Calculated properties

| formula | space group | system | theory | remark | result | experiment |
|---|---|---|---|---|---|---|
| Nb3Au | Pm-3n, #223 | - | HSE06 | doubtful: the k-mesh, or the interpolation on it, may be too coarse | shear modulus (Hill average) 49.01 GPa; Young's modulus (Hill average) 135.6 GPa; elastic constant C11 328.3 GPa; elastic constant C12 127.2 GPa; elastic constant C44 28.93 GPa | - |
| MoPt3 | R-3m, #166 | - | r2SCAN | - | lattice constant a 2.775 Å; lattice constant c 27.51 Å; density 18.50 g/cm³; mean distance to the nearest neighbour 2.738 Å | - |
| LiZrPd2 | P63/mmc, #194 | - | HSE06 | - | volume 16.6 Å³/atom | - |
| Fe2MnPd | Fm-3m, #225 | at p = 20 GPa | r2SCAN | - | density of states within about 0.2 eV of the Fermi level 0.661 states/eV per atom; mean Fermi velocity 3.386 10⁵ m/s; spin polarisation near the Fermi level -68.14 %; largest spin moment on one atom 3.203 μB | - |
| Si | C2/m, #12 | - | PBEsol | doubtful: the gap is so narrow that the bands may be crossed or inverted | calculated smallest direct gap 0.393 eV | Si (phase not stated): smallest direct gap = 3.4 eV (4 K) |
| ZrSnSi6C4Ge4 | Amm2, #38 | - | LDA | doubtful: it includes the strain energy of another functional's geometry | energy of formation 0.22 eV/atom | - |
| Au2HgGeS4 | I-42m, #121 | - | PBEsol | - | energy of formation -0.11 eV/atom | - |
| CuSbTe2 | Amm2, #38 | - | PET-MAD-S 1.6 (machine-learned potential) | - | energy of formation 0.03 eV/atom | - |
| MnNiGe | P63/mmc, #194 | - | HSE06 | - | net moment 1.35 μB/atom | - |
| Cs2InCrCl6 | Fm-3m, #225 | - | PBEsol | not the ground state | largest spin moment on one atom 2.782 μB; Poisson's ratio (Hill average) 0.298; longitudinal speed of sound in a polycrystal 3.197 km/s; transverse speed of sound in a polycrystal 1.715 km/s; elastic Debye temperature 185.7 K | - |
| ZrMo2S8 | P-3m1, #164 | - | HSE06+D3(BJ) | - | calculated smallest direct gap 1.089 eV | - |
| KCd2InS4 | I-42m | - | LDA | - | calculated band gap 1.05 eV | - |
| Ti7AlN2 | Fm-3m | - | HSE06 | - | energy of formation -0.91 eV/atom | - |
| VPd2 | Immm, #71 | +2% (010) biaxial strain | HSE06 | - | calculated band gap 0.00 eV | - |
| BaMgC2N4 | R-3m | - | PET-OMat-S (machine-learned potential) | - | energy of formation -0.63 eV/atom | - |
| Sb4S3 | R-3m, #166 | - | rev-vdW-DF2 | - | density of states within about 0.4 eV of the Fermi level 0.128 states/eV per atom | - |
| CrGa | Fd-3m, #227 | keeping the CrAl lattice | r2SCAN+rVV10 | - | net moment 0.00 μB/atom | - |
| CO2-III | - | at p = 2 GPa | HSE06+D3 | - | calculated smallest direct gap 9.145 eV; hole mass (harmonic mean over directions) 2.411 m_e | - |
| In2Ge5 | R-3m | - | HSE06 | doubtful | density of states within about 0.2 eV of the Fermi level 0.433 states/eV per atom | - |
| ZrHfCu | P4/mmm | - | r2SCAN | - | density of states within about 0.2 eV of the Fermi level 0.501 states/eV per atom; energy relative to the P4/nmm structure 0.50 meV/atom | - |
| Ir4In3Pb3 | P2/m | - | SCAN | doubtful: it includes the strain energy of another functional's geometry | energy of formation 0.14 eV/atom | - |
| TiPtSi2 | Pmmm, #47 | - | PBEsol | - | calculated band gap 0.00 eV | - |
| Ca2MnBiO6 | C2/m, #12 | -0.8% [010] uniaxial strain | PBEsol | - | volume 12.3 Å³/atom | - |
| Ca6SO2I6 | P-31m, #162 | - | rVV10 | - | lowest optical phonon at the zone centre (negative if imaginary) 31.70 cm⁻¹ | - |